{"compound": "hexagonal CrNi5", "space_group": "P-62m, hexagonal", "system": "Mn dopant on a Ni site (MnNi) (next to 3 Cr and 9 Ni), 1 in 30", "method": "r2SCAN+rVV10", "remark": "doubtful: it includes the strain energy of another functional's geometry", "ΔE_sub [eV]": 0.0}